DFT results

HSE run on tetragonal Rb₃RhO₄ [I4/mmm, #139] finished: calculated energy gap = 1.05 eV
M05-2X run on monoclinic Na₂GaI₃ [C2/m, #12], Immm ordering finished: calculated energy gap = 5.48 eV
HSE06+D3(BJ) run on orthorhombic CS₂ [Pbcn, #60], 1.5 GPa finished: calculated energy gap = 3.25 eV
DFT-LDA run on trigonal W₂CoPd₂Si₄ [P3m1, #156] finished: calculated energy gap = 0.00 eV